First-principles data

PBEsol on r2SCAN geometries predicts that Sb on the W site in tetragonal WSi2 (space group I4/mmm, no. 139) (remark: not checked against measurements; may not be converged with the cell's size) has a defect formation energy of dissolved Sb, chemical potentials fixed by bulk Sb and bulk W of 6.80 eV.
PBEsol on r2SCAN geometries predicts that Zn on the Ti site in hexagonal Ti2AlC (space group P6_3/mmc, no. 194) (remark: not checked against measurements) has a defect formation energy of dissolved Zn, chemical potentials fixed by bulk Zn and bulk Ti of 3.17 eV.